First-principles data

* Sc2TeS2 (Immm): r²SCAN+rVV10 mean linear thermal expansion at 300 K 8.7 ppm/K, mean linear thermal expansion from 300 to 1000 K 9.4 ppm/K, fully quasi harmonic thermal expansion at 300 K 9.0 ppm/K, mean Gruneisen parameter at 300 K 0.92, thermal pressure at 300 K 1.4 MPa/K, zero point swelling 0.47 % of volume
* ThCr2Si2-type SrCo2Si2: r²SCAN mean linear thermal expansion at 300 K 9.8 ppm/K, mean linear thermal expansion from 300 to 1000 K 10.5 ppm/K, fully quasi harmonic thermal expansion at 300 K 10.3 ppm/K, electrons part of thermal expansion 0.1 ppm/K, thermal pressure at 300 K 2.0 MPa/K